DFT results

Compound & Symmetry & Case & Method & Remark & Result & experiment \\
\hline
TiRh$_3$Ga$_2$ & P-3m1 & - & r2SCAN & - & magnetization M 0.00 μB/atom & - \\
CuZn$_2$AlTe$_4$ & I-42m & H$_\text{i}$ & r2SCAN, against HSE06's band edges & - & donor ionization energy ΔE$_D$ from the conduction band edge 1.33 eV; defect acceptor level above the valence band edge 0.86 eV; deepest defect transition level, from the nearer of the VBM and CBM 0.86 eV; formation energy of interstitial H⁺ with the Fermi level at the valence band maximum 1.17 eV & - \\
TlTaF$_8$ & Cmmm & - & HSE06 & - & calculated energy band gap 5.86 eV & - \\
Sc$_2$ZrTaRu$_4$(100) & P4/mmm & - & r2SCAN & - & surface energy 2.47 J/m² & - \\
Mn5Si2 & Ibam & - & r2SCAN & - & D$_{calc}$ 6.08 g/cc; energy above the convex hull of competing phases 35 meV per atom; cohesive energy of the solid 3.91 eV/atom; DOS(E$_F$) 0.52 per eV per atom & Mn5Si2 (low-temperature, Mn5Si2 type, P41212): density = 6.353 g/cm³ \\
ScPd$_5$Ga$_2$ & I4/mmm & - & r2SCAN & - & volume per atom 15.1 Å3/atom & - \\
orthorhombic CaZrO3 & Pnma & neutral O vacancy & r2SCAN & - & total magnetic moment change ΔM upon vacancy formation 0.00 Bohr magnetons & - \\
NaCuO$_2$ (sodium cuprate(III)) & C2/m & - & PBEsol & - & calculated smallest valence-to-conduction band separation at the same k-point 0.90 eV & - \\
Ba2Nd2Fe4O11 & Cmmm & - & r2SCAN+U & - & formation energy -2.60 eV/atom & - \\
pyrochlore indium germanate & - & - & the study of doping limits (r2SCAN+rVV10, against HSE06's band edges) & - & p-type Fermi-level pinning energy above the valence-band maximum 1.42 eV; n-type doping limit below the CBM -0.93 eV & - \\
Sn(SeO$_4$)F$_2$ & P4/n & - & r2SCAN+rVV10 & - & formation energy -1.44 eV/atom & - \\
CsAl$_3$Si$_2$F$_{18}$ & P-3m1 & - & r2SCAN & - & volume per atom 17.7 Å3/atom & - \\
SnIr$_2$Te$_2$S(001) & P2$_1$/c & - & RPBE & - & adsorption energy of atomic carbon at the GGA-RPBE level 3.43 eV & - \\
CsZr$_{12}$Ge$_{12}$Sb$_8$Te$_4$ & Fmmm & - & r2SCAN+rVV10, for its lowest face & - & surface energy 0.20 J/m²; WF 2.45 eV & - \\
CaAs(10-12) & P-62m & - & r2SCAN & - & surface energy 0.91 J/m² & - \\
Co$_3$Mn$_4$O$_{14}$ & R3 & - & r2SCAN+U+rVV10 & the magnetic order is undecided & magnetization M 0.62 μB/atom & - \\
Ga$_3$SeS$_2$ & Cm & spin polarisation off & r2SCAN & - & calculated smallest valence-to-conduction band separation at the same k-point 2.08 eV & - \\
GdScAl$_2$O$_6$ & Pmc2$_1$ & - & r2SCAN & - & largest atom-resolved magnetic moment 6.84 Bohr magnetons; magnetic polarization J 0.00 T; energy by which FM order is favored over the best competing order -2 meV per magnetic atom & - \\
Rb$_3$MnRh$_2$Sn$_4$O$_{14}$ & P-1 & - & r2SCAN & the magnetic order is undecided & largest atom-resolved magnetic moment 3.33 Bohr magnetons & - \\
GeSiO4 & C2221 & - & HSE06 & - & calculated energy band gap 6.43 eV & - \\
Ca$_2$GeO$_4$ (calcium orthogermanate) & Pbca & - & HSE06 & - & calculated energy band gap 5.23 eV & - \\
Mn$_4$Co$_4$Ni$_4$GeSi$_3$ & P-43m & - & r2SCAN & - & formation energy -0.41 eV/atom & - \\
Pd$_8$InB & P3m1 & - & PBEsol & - & magnetization M 0.00 μB/atom & - \\
LaMgSi & Pnma & - & r2SCAN & - & mean E$_{vac}$ for a set of vacancies 1.49 eV & - \\